Compound & System & Theory & Remark & Result \\
\hline
O vacancy with 2 added H atoms near the amorphous HfO$_{2}$/amorphous Al$_{2}$O$_{3}$ interface & 0.1 Å into the a-Al$_{2}$O$_{3}$ from interface 1 & DFT-HSE06 & one site in one model; the defect moves or rebonds away from this site; a lower structure may be missing; the passivant doesn't stay bonded at the defect; its depth differs with its charge; not checked against measurements & passivation reaction energy (negative if exothermic) exchanging atoms with H2 molecules (Fermi level at mid-gap of amorphous HfO2) 0.16 eV \\
near-interface Si vacancy bearing 3 H atoms in the Si$_{2}$N$_{2}$O/Si(001) stack & at a depth of 3.5 Å in the Si from interface 1 & DFT-HSE06 & one site in one model; a broken-symmetry spin state; an unsure charge correction; not checked against measurements & passivation reaction energy (negative if exothermic) exchanging atoms with H2 molecules (Fermi level at mid-gap of Si) -3.77 eV \\
O dangling bond (backed by one Ge) with added H near the interface of GeO2 on Ge(110) & 1.6 Å into the a-GeO$_{2}$ from interface 1 & HISS & one site in one model; the defect moves or rebonds away from this site; its rebonding leaves an atom further out short of a bond; a lower structure may be missing; not checked against measurements & passivation reaction energy (negative if exothermic) exchanging atoms with H2 molecules (Fermi level at mid-gap of Ge) -1.59 eV \\
an N vacancy with added H near the interface of Al2O3 on GaN(0001) & 1.5 Å into the GaN from interface 1, the Ga face, (0001), of GaN against Al2O3 & HISS & one site in one model; the defect moves or rebonds away from this site; includes a wider rearrangement of the stack; the passivant doesn't stay bonded at the defect; its depth differs with its charge; not checked against measurements & passivation reaction energy (negative if exothermic) exchanging atoms with H2 molecules (Fermi level at mid-gap of GaN) 0.42 eV \\
a Si vacancy with added 2 H near the interface of HfO2 on Si(001) & 3.1 Å into the Si from interface 1, the upper (001) face of Si against HfO2 & HISS & one site in one model; includes a wider rearrangement of the stack; its rebonding leaves an atom further out short of a bond; not checked against measurements & passivation reaction energy (negative if exothermic) exchanging atoms with H2 molecules (Fermi level at mid-gap of Si) -0.88 eV \\
V_N+H near the h-BN/1L-MoS$_{2}$ interface & 1.8 Å into the h-BN from interface 1 & HSE06+D3(BJ) & one site in one model; includes a wider rearrangement of the stack; its depth differs with its charge; not checked against measurements & passivation reaction energy (negative if exothermic) exchanging atoms with H2 molecules (Fermi level at mid-gap of monolayer MoS2) 0.07 eV \\
O vacancy with added 2 H near the interface of amorphous Al2O3 on ZnO(11-20) & 0.5 Å into the a-Al$_{2}$O$_{3}$ from interface 1 & HISS & one site in one model; a lower structure may be missing; not checked against measurements & passivation reaction energy (negative if exothermic) exchanging atoms with H2 molecules (Fermi level at mid-gap of ZnO) -0.67 eV \\
V_O + H near the interface of amorphous Al$_{2}$O$_{3}$ on single-layer WSe$_{2}$ & 1.7 Å into the a-Al$_{2}$O$_{3}$ from interface 1 & HISS & one site in one model; not checked against measurements & passivation reaction energy (negative if exothermic) exchanging atoms with H2 molecules (Fermi level at mid-gap of monolayer WSe2) -0.50 eV \\
H at an O vacancy near the interface of SiO$_{2}$ with the polar faces of 4H-SiC & 0.7 Å from interface 2 on the amorphous SiO$_{2}$ side, C-face (000$\bar{1}$) 4H-SiC/SiO$_{2}$ interface & DFT-r2SCAN & one site in one model; not checked against measurements & passivation reaction energy (negative if exothermic) exchanging atoms with H2 molecules (Fermi level at mid-gap of 4H-SiC) -0.11 eV \\
F on N's site with added H near the interface of Si3N4 on the polar faces of GaN & 6.1 Å into the GaN from interface 1, the Ga face, (0001), of GaN against Si3N4 & DFT-r2SCAN & one site in one model; not checked against measurements & passivation reaction energy (negative if exothermic) exchanging atoms with H2 molecules (Fermi level at mid-gap of GaN) 0.74 eV \\